DFT results

Task: estimate the r²SCAN result for a Ga atom (bonded to 4 O; 3.49 Å from the defect) at an O vacancy holding one H (charge +1; as H on metal; the missing O was bonded to 2 In, 1 Ga and 1 Zn; nearest metals Ga at 2.0 Å, In at 2.0 Å, In at 2.5 Å, Zn at 2.8 Å and Zn at 3.5 Å) in amorphous InGaZnO4 of low density (4.75 g/cm³) (remark: such values missed their lab check; a learned potential made the glass).
Answer: C_Q(⁷¹Ga) -18.8 MHz and quadrupole asymmetry parameter η 0.58